1. TaCo2Ga in Fm-3m, -3.6% biaxial strain in the (001) plane: PET-OMat-S (machine-learned potential) (remark: without LO-TO splitting) highest Γ-point phonon frequency 212 cm-1
2. K4ZnNiSe4 in C2/m: r2SCAN formation energy per atom -0.99 eV atom⁻¹
3. InAg₃La₂ in #8: r2SCAN electronic DOS in a window of about ±0.2 eV centered on the Fermi energy 0.661 states/eV per atom, intraband plasma frequency ωp (isotropic average) 2.853 eV, direction-averaged resistivity scaling figure of merit (ρ0λ) 24.74 10⁻¹⁶ Ω m²
4. Sc₂SiGeS₆ in #146: r2SCAN+rVV10 (remark: doubtful: it includes the strain energy of another functional's geometry) formation energy per atom -1.38 eV atom⁻¹
5. hexagonal CdS, P = 1.5 GPa: mBEEF computed bandgap energy 1.96 eV; vs experimental value: CdS (P63mc) at ambient pressure: band gap = 2.5 eV (298 K)
6. Ti3Au in P4/mmm, +1% biaxial strain in the (001) plane: SCAN electronic DOS in a window of about ±0.2 eV centered on the Fermi energy 0.980 states/eV per atom, average vF 2.104 10⁵ m/s
7. Ga₄SiGeS₂ in #82: MACE-MPA-0 (machine-learned potential) atomic volume 22.3 Å³/atom
8. Pd₂Mo in #166: r2SCAN electronic DOS in a window of about ±0.2 eV centered on the Fermi energy 0.988 states/eV per atom, average vF 4.384 10⁵ m/s, intraband plasma frequency ωp (isotropic average) 6.821 eV, Drude ħω_p (ab-plane component) 7.684 eV, ωp ∥ c 4.635 eV, direction-averaged resistivity scaling figure of merit (ρ0λ) 6.397 10⁻¹⁶ Ω m²
9. V3MoW in Cmcm: GAM computed bandgap energy 0.00 eV
10. Sc₂SeP in #166: RPA@r2SCAN formation energy per atom -1.78 eV atom⁻¹
11. PdO₂ in #166: rVV10 atomic volume 12.0 Å³/atom
12. SnPd₂Y in #225, P = 10 GPa: r2SCAN electronic DOS in a window of about ±0.2 eV centered on the Fermi energy 0.462 states/eV per atom, average vF 5.319 10⁵ m/s, intraband plasma frequency ωp (isotropic average) 4.501 eV, direction-averaged resistivity scaling figure of merit (ρ0λ) 14.32 10⁻¹⁶ Ω m²
13. TaRbF₆ in #225, uniaxially strained by +1% along [111]: PBEsol (remark: doubtful: two programs disagree under PBEsol) minimum optical phonon frequency ω_min at the Γ point (imaginary modes negative) 19.01 cm-1
14. Sn₂Cu₂Pd in #187: PET-MAD-S 1.6 (machine-learned potential) C44 24.14 GPa, Poisson's ratio (Voigt–Reuss–Hill average) 0.352, longitudinal wave velocity of the polycrystalline aggregate 4.101 km/s, polycrystalline transverse sound velocity 1.958 km/s, elastic-constant Debye temperature TD 250.1 K
15. YCdCsF₆ in #149, at the lattice parameters of RbCdYF₆: PET-MAD-S 1.6 (machine-learned potential) minimum optical phonon frequency ω_min at the Γ point (imaginary modes negative) 33.08 cm-1
16. AlGa₅As₆ in #156: r2SCAN+D4 atomic volume 22.5 Å³/atom